According to PBEsol on r2SCAN geometries, the point defect Zn_Zr in ZrC (zirconium carbide) in No. 225 (remark: not checked against measurements) has a heat of solution of zinc (references: bulk Zn and bulk Zr) of 6.59 eV. According to binary-encounter-Bethe (BEB) theory on G0W0 levels//ωB97X-D3(BJ), gaseous C5Me5 (name: pentamethylcyclopentadienyl radical) (remark: not checked against measurements) has a Maxwellian-averaged ionization rate coefficient at an electron temperature of 2 eV of 1.3e-15 m³/s, a Maxwellian-averaged ionization rate coefficient at an electron temperature of 3 eV of 7.7e-15 m³/s, a Maxwellian-averaged ionization rate coefficient at an electron temperature of 5 eV of 4.2e-14 m³/s and a Maxwellian-averaged ionization rate coefficient at an electron temperature of 10 eV of 2e-13 m³/s.